Computed values

Mo3Si in Pm-3n; r²SCAN; bulk modulus B (uniform strain, no internal relaxation) 265 GPa
the reaction HCOO* → HCO* + O* on Rh(111); RPBE//rev-vdW-DF2 (remark: not checked against measurements); reaction energy E_rxn, non-interacting separate adsorbates 0.52 eV
cyclic CH2CH2CH2CH2CH2CH2 adsorbed on the Cu(111) surface; rev-vdW-DF2 (remark: this method missed its lab check on binding energies); harmonic Gibbs free energy of adsorption at 10 Pa and 200 °C 0.57 eV; harmonic Gibbs free energy of adsorption at 10 Pa and 300 °C 0.79 eV; harmonic Gibbs free energy of adsorption at 10 Pa and 400 °C 1.00 eV
a-SiO2 (4.1 OH/nm²), S atom (in CH3O3S; bonded to 3 O and C) of the adsorbed product of the step OH* + MeSO3H → O3SMe* + H2O, coverage 0.69 per nm²; PBEsol ΔSCF on r²SCAN+rVV10 geometries (remark: not checked against measurements; one small patch, and a learned potential made the glass; the surface is metastable, as it has a lower form; the product may have lower forms); S 2p3/2 core-level shift relative to S bonded to 3 O and C in gas-phase MeSO3H -0.04 eV
amorphous InGaZnO4, Zn atom (neighbours O at 1.92, 2.08 and 2.13 Å; H at 1.63 Å; nearest metal Ga at 3.14 Å; 1.63 Å from the defect) at interstitial H (charge -1; as H on metal; nearest metals Zn at 1.6 Å, Ga at 1.9 Å, Zn at 2.7 Å, Zn at 3.0 Å and Zn at 3.6 Å); LAK ΔSCF on r²SCAN geometries (remark: not checked against measurements; a learned potential made the glass; usually not the lowest form at this charge; without the cell's charged background, about 0.2 eV higher per unit of positive charge); Zn 2p binding energy relative to the average for zinc in the defect-free film 0.05 eV
zincite (ZnO), Zn-site Mg, neutral, averaged over directions; r²SCAN + T-matrix and Boltzmann transport (remark: this method missed its lab check); lattice contribution to the thermal conductivity at 300 K with 1 × 10¹⁷ defects per cm³ 48.1 W/m·K; κ_ph (T = 300 K, n_def = 1 × 10¹⁸ cm⁻³) 48.0 W/m·K; κ_lat(300 K) at a defect concentration of 1×10¹⁹ cm⁻³ 47.5 W/m·K; k_ph (300 K, defect conc. 1e20 cm⁻³) 43.2 W/m·K; κ_L at 300 K with 1 × 10²¹ defects/cm³ 27.3 W/m·K
CHC adlayer on the Al-terminated Al3Ta (110) facet, 1.4 nm² cell; optB88-vdW//rev-vdW-DF2 (remark: not checked against measurements; the surface itself rearranges; at best metastable in rev-vdW-DF2; may be far too high, as forms that rebuild the surface were set aside); E_f per adsorbate at 8.6 nm⁻² (average, referenced to CH4(g) and H2(g)) 3.32 eV
TDMAH adsorbed on clean Al(111), coverage 0.91 per nm², intact; vdW-DF2 (remark: may include a relaxation of the slab itself); shortest N-Al bond length between adsorbate and surface 2.00 angstrom
a-InGaZnO (In:Ga:Zn = 2:1:2), O atom (of a hydroxyl; neighbours Zn at 2.11 Å (which has 4 O), In at 2.28 Å (5 O), In at 2.48 Å (5 O); H at 0.982 Å; 0.98 Å from the defect) at interstitial H (charge +1; as a hydroxyl; nearest metals In at 2.5 Å, Zn at 2.7 Å, In at 2.8 Å, Ga at 2.9 Å and In at 3.1 Å), 1 eV broadening, energy scale calibrated to ZnO's measured peak; r²SCAN with a full core hole (remark: not checked against measurements; a learned potential made the glass); O K-edge absorption cross section at the 1st of 5 peaks 0.79 Mb; O K-edge XAS peak cross-section (peak 2 of 5) 1.04 Mb; O K-edge NEXAFS cross section at the 3rd of 5 maxima 1.09 Mb; oxygen K-edge X-ray absorption cross section at peak 4 of 5 0.43 Mb; oxygen K-edge X-ray absorption cross section at peak 5 of 5 0.40 Mb
a-InGaZnO (In:Ga:Zn = 5:1:3), In atom (bonded to 6 O; 3.50 Å from the defect) at interstitial H (charge -1; as a hydroxyl; nearest metals Zn at 2.3 Å, Zn at 2.6 Å, Zn at 2.6 Å, In at 2.7 Å and Ga at 3.0 Å); r²SCAN (remark: not checked against measurements; a learned potential made the glass; it may ionize in a larger cell; metals trap two of the electrons, and in HSE06 such forms are almost never as stable as charge +1; without the cell's charged background, about 0.2 eV higher per unit of positive charge; with the core hole its sign may differ); initial-state In 1s core-level binding energy shift relative to the In average in the defect-free film -0.63 eV; initial-state In 1s core-level binding energy shift relative to the same atom in the defect-free structure 0.01 eV
net ALD reaction Mo(C6H6)2(g) + 2 SiH3N(CH3)2(g) → MoSi2(s) + 4 H2(g) + 2 CH3NCH2(g) + 2 C6H6(g); CCSD(T) with measured sublimation enthalpies and rev-vdW-DF2's formation energy of the solid; ΔH_298K for the reaction -0.90 eV
oxygen-deficient ferroelectric o-phase ZrO2 (Pca2_1), uncompensated, O-site vacancy fraction 3.12%, (001) film at 0% biaxial strain, Zr32O62 cell; r²SCAN (remark: not checked against measurements); mean static dielectric constant at fixed strain 25.8; ε_zz^S (static, z along the film normal) 27.4; ε_∞ (mean) 5.49; κ along the long axis a (static, fixed strain) 22.3; static relative permittivity ε_r along the b axis at constant strain 27.6; polar-axis (c) static dielectric constant, strain-clamped 27.4
the aqueous cleavage of the Sn-O bond of Sn(OH)3-OSn(OH)3 (a cluster model of SnO2) by water, 1 further explicit water, in pure water, hydrolysis; r²SCAN-D4/SMD//B3LYP-D4 (remark: this method missed its lab check; the change with temperature is unreliable; the metal has fewer neighbors than in many solids, so may react far more easily than its film; the metal may hold too few waters; ωB97M-V's barriers on metals are below measured ones; forms with a further bridge, which can be much lower, were left out); log10(k_Eyring/s⁻¹) per bond at 80 °C in pure water 7.9; log10(k_Eyring/s⁻¹) per bond at 160 °C in pure water 8.8
one Ru atom on free-standing pristine monolayer 1T-PtS2; r²SCAN+rVV10 (remark: this method missed its lab check; may not be converged); E_ads at the most favorable site, referenced to the isolated atom, positive for binding 3.88 eV; transition-state energy for penetration relative to the free atom -1.75 eV; energy at the most stable site relative to bulk Ru 2.79 eV; transition-state energy for passing through the sheet, relative to bulk Ru 4.92 eV
an interstitial H2 molecule in amorphous Ga-Zn oxide (Ga:Zn = 1:2), mean over sites beside voids; HISS + transition-state theory with r²SCAN prefactors (remark: a learned potential made the glass; not checked against measurements); log10(Γ/s⁻¹) for H2 site-to-site hopping via the lowest barrier, q = 0, T = 100 °C 0.3; log10(Γ/s⁻¹) for H2 site-to-site hopping via the lowest barrier, q = 0, T = 250 °C 3.7; log10(Γ/s⁻¹) for H2 site-to-site hopping via the lowest barrier, q = 0, T = 400 °C 5.5
pristine molybdenum (110) substrate, surface Mo atom (bonded to 10 Mo, and to C and Al of the adsorbate; 0.1 Å above the adsorbate-free surface's top heavy atom; one of 3 alike) beside intact adsorbed AlMe3, coverage 0.89 per nm²; PBEsol ΔSCF on r²SCAN+rVV10 geometries (remark: its lab check passed, but had no case like this; at best metastable, as a reacted form is lower); Fermi-referenced Mo 3d5/2 XPS binding energy calibrated to a single measured peak 227.75 eV; Mo 3d5/2 binding energy shift relative to the substrate peak -0.15 eV